Calculated properties

Formula	Case	Theory	Remark	Result
H3PO4-assisted hydrolysis of the Si–O bond in the SiGe cluster model SiH2(GeH3)-OH in aqueous solution	associative pathway, 3 additional explicit waters, etchant concentration 1 mol/L	ωB97M-V/SMD//B3LYP-D4	this method missed its lab check; the change with temperature is unreliable	Gibbs free energy of activation ΔG‡ at 80 °C for the greatest climb from the reactants or any previously reached minimum 69.1 kJ/mol; log₁₀(k_TST/s⁻¹) per bond (80 °C, [etchant] = 1 M) 2.6; Gibbs free energy of activation ΔG‡ at 160 °C for the greatest climb from the reactants or any previously reached minimum 83.6 kJ/mol; log₁₀(k_TST/s⁻¹) per bond (160 °C, [etchant] = 1 M) 2.9
the aqueous cleavage of the Ta-O bond of TaO(OH)2-OTaO(OH)2 (a cluster model of Ta2O5) by water	2 further explicit waters, in pure water, hydrolysis	ωB97M-V/SMD//B3LYP-D4	this method missed its lab check; the change with temperature is unreliable; rough, as its top isn't a saddle; the metal has fewer neighbors than in many solids, so may react far more easily than its film; the metal may hold too few waters; ωB97M-V's barriers on metals are below measured ones; forms with a further bridge, which can be much lower, were left out	Gibbs free energy of activation ΔG‡ at 80 °C for the greatest climb from the reactants or any previously reached minimum 54.0 kJ/mol; log10 of the per-bond transition state theory rate in s⁻¹ at 80 °C in pure H2O 4.9; Gibbs free energy of activation ΔG‡ at 160 °C for the greatest climb from the reactants or any previously reached minimum 54.6 kJ/mol; log10 of the per-bond transition state theory rate in s⁻¹ at 160 °C in pure H2O 6.4
the aqueous cleavage of the Si-O bond of Si(OH)3-OSiH3 (a cluster model of SiO2) by HF2⁻	6 further explicit waters, etchant at 1 mol/L, associative path	ωB97M-V/SMD//B3LYP-D4	this method missed its lab check; the change with temperature is unreliable	Gibbs free energy of activation ΔG‡ at 80 °C for the greatest climb from the reactants or any previously reached minimum 67.7 kJ/mol; log₁₀(k_TST/s⁻¹) per bond (80 °C, [etchant] = 1 M) 2.9
aqueous reaction GeF3-OSi(OH)3 + HCl (Ge–O cleavage, Ge silicate cluster model)	explicit solvation by 3 extra waters, 1 molar etchant in preassociated form, associative channel	ωB97M-V/SMD//B3LYP-D4	this method missed its lab check; the change with temperature is unreliable	Gibbs free energy of activation ΔG‡ at 80 °C for the greatest climb from the reactants or any previously reached minimum 29.9 kJ/mol; per-bond log10 TST rate (rate in s⁻¹) for 1 M preassociated etchant at T = 80 °C 8.4